According to r2SCAN+rVV10, Cs3LiU2S6 in C2/m, monoclinic has a spin polarisation of the current of 100 %.
At the r2SCAN+rVV10 level, CePuBr5 in P21/m, monoclinic shows a spin polarisation of the current of 100 %.
According to r2SCAN+U, BaTb2Mn2O7 in C2/m, monoclinic has a spin polarisation of the current of 100 %.
At the r2SCAN meta-GGA level, Na3Pu2VSe6 in C2/m, monoclinic shows a spin polarisation of the current of 100 %.
At the r2SCAN+rVV10 level, Na2U3Po6 in C2/m, monoclinic shows a spin polarisation of the current of 100 %.
At the r2SCAN+U+rVV10 level, Cs2NaNiBr6 in P-3m1, trigonal shows a spin polarisation of the current of 100 %.
At the r2SCAN+rVV10 level, Rb2MnU2S6 in C2/m, monoclinic shows a spin polarisation of the current of 100 %.
According to r2SCAN+U+rVV10, Rb3Cu2MnBr8 in P-3m1, trigonal has a spin polarisation of the current of 100 %.
At the r2SCAN meta-GGA level, Li2AgZnF8 in Cmmm shows a spin polarisation of the current of 24 %.
According to r2SCAN+rVV10, C18H8N5S2 in P21/m, monoclinic has a spin polarisation of the current of 17 %.
At the r2SCAN+rVV10 level, Rb3Ce3GeS8 in R-3m, rhombohedral shows a spin polarisation of the current of 100 %.
According to r2SCAN+rVV10, Ta4MoS10 in Cm has a spin polarisation of the current of 79 %.
At the r2SCAN+rVV10 level, CeYC2Br2 in Cm shows a spin polarisation of the current of -72 %.
At the r2SCAN+rVV10 level, EuGdAuTe3 in P21/m, monoclinic shows a spin polarisation of the current of 90 %.
At the r2SCAN+rVV10 level, Sr10Bi3Sb3 in P-62m, hexagonal shows a spin polarisation of the current of -43 %.
According to r2SCAN+rVV10, EuIn2As2 in P63/mmc, hexagonal has a spin polarisation of the current of 18 %.
According to r2SCAN+U+rVV10, CuAmBr6 in C2/m has a spin polarisation of the current of 100 %.
According to r2SCAN meta-GGA, Sr8CrRh3O16 in I-42m, tetragonal has a spin polarisation of the current of -100 %.
According to r2SCAN meta-GGA, Ba3LaTi2O9 in P-3m1, trigonal has a spin polarisation of the current of -100 %.
According to r2SCAN meta-GGA, Ag2MnV2Se6 in C2/m, monoclinic has a spin polarisation of the current of 100 %.
At the r2SCAN meta-GGA level, RbPtNp2S4 in Cmcm, orthorhombic shows a spin polarisation of the current of 20 %.
According to r2SCAN+rVV10, KLiUSe3 in P21/m, monoclinic has a spin polarisation of the current of 100 %.
According to r2SCAN meta-GGA, Np3(SH)S5 in Cmc21, orthorhombic has a spin polarisation of the current of 100 %.
According to r2SCAN+rVV10, Rb3LiU2Se6 in C2/m has a spin polarisation of the current of 100 %.